First-principles data

| formula | space group | system | method | remark | result |
|---|---|---|---|---|---|
| Ge1 O8 Si1 Sn2 | Pmmm | - | MACE-MPA-0 (machine-learned potential) | - | V/N 10.8 Å3/atom |
| Ni5 Pt3 Si4 | P3m1 | - | GGA-PBE | doubtful: it includes the strain energy of another functional's geometry | heat of formation -0.47 eV/atom |
| spinel CdY2Se4 | - | - | r2SCAN meta-GGA | - | V/N 28.9 Å3/atom |
| As2 Ge1 K1 Na1 | Ima2 | - | GGA-PBE | - | heat of formation -0.33 eV/atom |
| Lu2 O7 Si2 | Fd-3m | - | MACE-MPA-0 (machine-learned potential) | - | heat of formation -3.31 eV/atom |
| AuAg9In2 | Cmmm | at 3 GPa | GGA-PBE | - | V/N 18.0 Å3/atom |
| B4 Ga6 Ni2 O17 | Cm | - | PBE+U | - | V/N 12.4 Å3/atom |
| Co1 Ni1 Si4 | P4/mmm | - | GGA-PBE | - | V/N 13.0 Å3/atom |